| formula | symmetry | system | theory | result |
|---|---|---|---|---|
| chalcopyrite In0.5Ga0.5P | - | - | HSE06 | total magnetic moment per atom 0.0 μ_B/atom |
| ordered CaTe0.5Se0.5 | R-3m | - | r²SCAN+rVV10 | calculated lowest direct bandgap 2.80 eV |
| SrLa2Al2O7 | I4/mmm | temperature: 300, grain: 20 | Boltzmann equation in PET-MAD, on a structure that the potential relaxed and DFT didn't | coherence fraction κ_C/κ_L at 300 K (MLIP, BTE) 7.03 %; fractional four-phonon scattering rate Γ_4/Γ_tot of heat-carrying phonons at 300 K from the Boltzmann transport equation (BTE) using an ML interatomic potential 5.0 %; mean free path above which phonons carry half of the heat at 300 K (Boltzmann transport, machine-learned potential) 18.5 nm; aa component of the lattice thermal conductivity tensor at 300 K (phonon Boltzmann equation, ML interatomic potential) 10.04 W/m·K; κ_lat along the b axis at 300 K from the phonon Boltzmann equation with a machine-learned potential 10.04 W/m·K; κ_L along c at 300 K (MLIP-BTE) 6.94 W/m·K |
| (010)-oriented NiPtO3 surface | P21/c | - | r²SCAN | surface energy σ 1.7 J m⁻² |